At the DFT (r2SCAN) level, Rb5TaCu2P4 in P21/c, No. 14 shows a net magnetic moment μ of 0.00 μB per atom.
According to HSE06+D3, PdGeS3 in Pmma, No. 51 has a net magnetic moment μ of 0.00 μB per atom.
According to DFT (r2SCAN), Sc3Ir3SnP2 in P-62m, No. 189 has a net magnetic moment μ of 0.00 μB per atom.
According to DFT (r2SCAN), CsNb(PO4)2 in C2/c, No. 15 has a net magnetic moment μ of 0.00 μB per atom.